{"formula": "Sc2Te2S", "sg": "R-3m", "xc": "r²SCAN+rVV10", "remark": "doubtful: it includes the strain energy of another functional's geometry", "formation energy [eV/atom]": -1.63}